Calculations on gallium vacancy near the heterointerface of pseudomorphic Al$_{0.25}$Ga$_{0.75}$N grown on GaN(0001) (3.6 Å deep in GaN from interface 1, the Ga-polar (0001) face of GaN in contact with Al$_{0.25}$Ga$_{0.75}$N, 4-fold N coordinated) with hybrid DFT (HSE06) (remark: one site in one model; the defect moves or rebonds away from this site; this method missed its lab check) yield an isotropic N-14 hyperfine coupling constant of the atom with the largest spin density, charge state +2 of 66.3 MHz. Calculations on a near-interface Ga vacancy, SiO$_{2}$ on the polar faces of GaN (3.3 Å deep in GaN from interface 1, the Ga-polar (0001) face of GaN in contact with SiO$_{2}$, 4-fold N coordinated) with hybrid DFT (HSE06) (remark: one site in one model; this method missed its lab check) yield an isotropic N-14 hyperfine coupling constant of the atom with the largest spin density, charge state -2 of 37.7 MHz.